[PBEsol] Cs4SnTe2S2 [Cmm2] (remark: doubtful: the cell and its end members may not have kept one structure): Cs4SnS4–Cs4SnTe4 mixing energy (P-43m endmembers as reference) = 21.37 meV/atom